{"compound": "cubic YSe(100)/stannite-type Cu₂CdSnTe₄(001) junction", "method": "r²SCAN+rVV10", "shortest distance across [Å]": 2.77, "interface dipole [eV]": -1.66}
{"compound": "Y-Al-Bi compound Y₅Al₂Bi₂", "space_group": "Cmce, No. 64", "method": "DFT (r2SCAN)", "energy of formation [eV per atom]": -0.76}
{"compound": "rhombohedral NiTiO₃(0001)/SiO₂(101) [P4₁2₁2] junction", "method": "r²SCAN+rVV10", "shortest distance across [Å]": 1.62, "interface dipole [eV]": -2.89}
{"compound": "Ca2Au2Pb", "space_group": "P4/mbm", "method": "DFT (r2SCAN)", "net moment [μB per atom]": 0.00}
{"compound": "chalcopyrite BeGeAs₂", "method": "r²SCAN+rVV10", "work of adhesion to Mg(0001) by r2SCAN+rVV10 [J/m²]": 1.29}
{"compound": "W₀.₂₅Mo₀.₇₅Te₂/SnS₂ heterobilayer", "method": "r²SCAN+rVV10 with HSE06 band edges", "remark": "unreliable, as it has next to no gap", "electron barrier from the lower sheet into the upper [eV]": 1.17}
{"compound": "Cd₀.₈₁₂₅Zn₀.₁₈₇₅Se–Zn₀.₁₂₅Cd₀.₅Mg₀.₃₇₅S₀.₄₃₇₅Se₀.₄₃₇₅Te₀.₁₂₅ heterointerface on Zn₀.₂₅Cd₀.₇₅Se(001)", "method": "HSE06 + SOC", "electron barrier from the first layer into the second [eV]": 0.409, "hole barrier from the first layer into the second [eV]": 0.115, "calculated first layer's gap [eV]": 1.49, "calculated second layer's gap [eV]": 2.01}
{"compound": "β-In0.25Al0.75GaO3–β-Ga0.75Al1.25O3 heterointerface on β-In0.25Al0.75GaO3(010)", "method": "a dielectric-dependent hybrid + SOC", "remark": "this method failed a lab check: barrier for holes", "hole barrier from the first layer into the second [eV]": 0.0993}
{"compound": "tetragonal Sr₃SiO₅(101)/zinc-blende BN(110) junction", "method": "r²SCAN+rVV10", "work of separation [J/m²]": 1.53, "shortest distance across [Å]": 1.42, "interface dipole [eV]": -2.28}
{"compound": "Fm-3m Au(111) on I-42m Ag2BaGeS4(110), fit 3", "method": "r²SCAN+rVV10 with HSE06 band edges", "remark": "this method failed a lab check: a barrier's change between two metals on one substrate", "electron barrier [eV]": 1.27, "hole barrier [eV]": 0.357}
{"compound": "hexagonal Ti₂AlC(0001)/trirutile-type MgTa₂O₆(101) junction", "method": "r²SCAN+rVV10", "remark": "this method failed a lab check: work of separation", "work of separation [J/m²]": 2.44}
{"compound": "hexagonal Cr₂AlC(0001)/scheelite HfGeO₄(001) junction, fit 2", "method": "r²SCAN+rVV10", "shortest distance across [Å]": 1.96, "interface dipole [eV]": 0.154}
{"compound": "CuInTe2", "space_group": "I-42d", "method": "DFT (r2SCAN)", "energy of formation [eV per atom]": -0.37, "lab value": "formation enthalpy -107.1 kJ/mol"}
{"compound": "orthorhombic ScGe₂(010)/cubic Ge(110) interface", "method": "r²SCAN+rVV10 with HSE06 band edges", "remark": "this method failed a lab check: a barrier's change between two metals on one substrate", "electron barrier [eV]": 0.640, "hole barrier [eV]": 0.0305}
{"compound": "YSi/InAlAs₂(001) contact", "method": "DFT (r2SCAN)", "interface energy [J/m²]": -0.105}
{"compound": "hexagonal HfB₂(101̄1)/cubic Ca(110) junction", "method": "r²SCAN+rVV10", "work of separation [J/m²]": 2.11, "shortest distance across [Å]": 2.61, "contact potential [eV]": 1.46}